Computed values

Formula	Theory	Remark	Δz of I from the topmost clean-surface atoms (positive outward) [Å]	Distance of I from the ideal lattice position [Å]	Minimum I–Ti interatomic distance [Å]	Minimum I–Si interatomic distance [Å]	Partial charge on I from Bader analysis [e]	Maximum relaxation distance of any host atom [Å]
I in place of one Si atom 5.1 Å below the Si/Ti-terminated Ti5Si3(0001) surface	rev-vdW-DF2	run without spin, though it may be magnetic	-5.11	0.08	2.65	3.11	-1.16	0.16